Computed values

We ran DD-PBE0 on HSE06 geometries on the (Zr_Si–Kᵢ) defect complex in low quartz (silicon dioxide) (charge 0, spin 1/2, about C1 symmetry, nucleus: K with 8 O at 2.43 to 3.04 Å, part of the defect, 3.22 Å from the atom with the most spin) (remark: this charge is never the stable one) and found that its quadrupole coupling constant CQ of ³⁹K is -5.07 MHz and its atomic spin population (Voronoi partitioning) is 0.008 electrons.